Simulation summary

interstitial H near the interface of SiO2 on Si(001), 0.4 Å into the amorphous SiO2 from interface 1, bonded to 1 O at charge +1, bonded to 1 Si at charge -1
functional: DFT-HSE06
remark: one site in one model; a metastable level; its rebonding leaves an atom further out short of a bond; this method missed its lab check
thermodynamic charge-state transition energy (+1/0) from the top of the silicon valence band: 0.96 eV
distance of the (+1/0) trap level below E_C of Si: 0.17 eV
(+1/0) charge transition level above the VBM of amorphous SiO₂: 4.56 eV
(+1/0) charge transition level below the CBM of amorphous SiO₂: 2.91 eV
thermodynamic charge-state transition energy (0/-1) from the top of the silicon valence band: 0.72 eV
distance of the (0/-1) trap level below E_C of Si: 0.41 eV

Sb atom on the Si dangling-bond site, back-bonded to two Si and one O, near the HfO₂/Si(001) interface, interface 2 (lower Si(001) face in contact with HfO₂), 0.6 Å into the Si
functional: DFT-HSE06
remark: one site in one model; a metastable level; this method missed its lab check
thermodynamic charge-state transition energy (-1/-2) from the top of the silicon valence band: 1.10 eV